Calculated properties

Crystal	Space group	Method	Result
Zr2TaRh3	Immm	DFT-r2SCAN	stiffness matrix element C44 106 GPa; stiffness matrix element C55 45.1 GPa; stiffness matrix element C66 81.3 GPa
Ca2F8Si	No. 12	DFT-r2SCAN	stiffness matrix element C46 13.3 GPa
Ca3InMg2Pt3	No. 38	DFT-r2SCAN	stiffness matrix element C44 29.8 GPa; stiffness matrix element C55 41.2 GPa; stiffness matrix element C66 41.2 GPa
Sc7Au3N2	Cmmm	DFT-r2SCAN	stiffness matrix element C11 193 GPa; stiffness matrix element C12 84.7 GPa; stiffness matrix element C13 95.1 GPa; stiffness matrix element C22 169 GPa; stiffness matrix element C23 97.5 GPa; stiffness matrix element C33 209 GPa
Zn2Zr13	No. 2	DFT-r2SCAN	stiffness matrix element C44 46.4 GPa; stiffness matrix element C55 36.3 GPa; stiffness matrix element C66 41.8 GPa; stiffness matrix element C14 0.5 GPa; stiffness matrix element C15 -1.2 GPa; stiffness matrix element C16 0.7 GPa
Bi2S6Sn3	No. 12	r²SCAN+rVV10	stiffness matrix element C46 -0.3 GPa
HgV4O10	C2/m	r²SCAN+U	stiffness matrix element C11 56.7 GPa; stiffness matrix element C12 42.2 GPa; stiffness matrix element C13 42.4 GPa; stiffness matrix element C22 235 GPa; stiffness matrix element C23 86.3 GPa; stiffness matrix element C33 144 GPa
Si3Y3Zn	No. 44	DFT-r2SCAN	stiffness matrix element C11 194 GPa; stiffness matrix element C12 60.1 GPa; stiffness matrix element C13 41.4 GPa; stiffness matrix element C22 143 GPa; stiffness matrix element C23 42.6 GPa; stiffness matrix element C33 200 GPa